Calculations on a neutral Zr-on-Au antisite in Zr4AuGa (P4/mcc) (24-atom cell, from the pure elements) with vdW-DF-C09 (remark: doubtful: it includes the strain energy of another functional's geometry) yield a defect formation energy of 1.31 eV.
With HSEsol, we obtain for a tetragonal AgBa5Zn4(110) slab (No. 123) (11.3 Å slab) a calculated bandgap of 0.00 eV.
With r2SCAN, we obtain for a (11-20) film of KBaBi (about 12 Å thick, with Rb for the outermost K) an IP of 2.34 eV.
Calculations on MoSi2-type PdTi2 with PBEsol yield a D(E) averaged from about 0.4 eV below to about 0.4 eV above EF of 0.759 states/eV per atom.
With PBEsol, we obtain for V_La^{×} (12-fold site) in monoclinic In3La2Zn2 (No. 11) (28-atom simulation cell) a D(E) averaged from about 0.4 eV below to about 0.4 eV above EF of 0.638 states/eV per atom.
With LDA, we obtain for a tetragonal AlZnZr2(100) slab (No. 139) (10.7 Å slab) a D(E) averaged from about 0.2 eV below to about 0.2 eV above EF of 0.996 states/eV per atom.
Calculations on Zn substituting for Ga in Mo3GaSe3 (P63/m) (1 in 4) with vdW-DF3-opt2 (remark: doubtful: it includes the strain energy of another functional's geometry) yield an energy of substitution of 0.46 eV.
Calculations on monoclinic Ni7Pt5 (No. 12) with HSEsol yield a D(E) averaged from about 0.4 eV below to about 0.4 eV above EF of 0.275 states/eV per atom, a spin polarization P close to the Fermi level of -17.35 % and a largest atomic spin magnetic moment of 1.183 μB.
With HSE12, we obtain for Zr_Nb in rhombohedral C4CrNbTa2 (No. 160) (sublattice concentration 1/4) a D(E) averaged from about 0.4 eV below to about 0.4 eV above EF of 0.202 states/eV per atom, a spin polarization P close to the Fermi level of -4.66 %, a total magnetization of the cell of 10.21 μB and a largest atomic spin magnetic moment of 2.563 μB.
Calculations on H_i^{×} in rhombohedral MnPt3Sb8 (No. 148) (24-atom host supercell, chemical potentials taken from the elemental phases) with PBEsol (remark: not the ground state) yield a defect formation energy of -0.10 eV.
With r2SCAN, we obtain for V_O^{×} (4-fold site) in monoclinic AgAuO4Pd2 (No. 10) (24-atom host supercell, chemical potentials taken from the elemental phases) a defect formation energy of 1.89 eV.
With r²SCAN+SOC, we obtain for monoclinic P2S3SbY6 (No. 12) a D(E) averaged from about 0.4 eV below to about 0.4 eV above EF of 0.300 states/eV per atom.